Calculated properties

According to CCSD(T)//PBE0-D3(BJ), the gas-phase reaction PtF3 → PtF2 + F (remark: not checked against measurements; spin-orbit coupling is treated only roughly) has a bond dissociation enthalpy, ΔH_298 of 206.5 kJ mol⁻¹. According to PBE0-D3(BJ), the gas-phase reaction Zn(CF3)Cl → ZnCl + CF3 (remark: the same calculation in ωB97M-V missed its lab check) has a bond dissociation enthalpy, ΔH_298 of 278.1 kJ mol⁻¹ and a reaction entropy at 298 K and 1 bar of 164 J/(mol K).